First-principles data

InGaZnO4 (amorphous), Zn atom (bonded to 5 O; 3.54 Å from the defect) at an O vacancy holding one H (charge +1; as H on metal; the missing O was bonded to 1 In, 2 Ga and 1 Zn; nearest metals Ga at 1.9 Å, Zn at 2.1 Å, In at 2.3 Å, Ga at 2.5 Å and Ga at 2.9 Å) by LAK on r2SCAN geometries (remark: such values missed their lab check; a learned potential made the glass) → quadrupole coupling C_Q of ⁶⁷Zn -17.2 MHz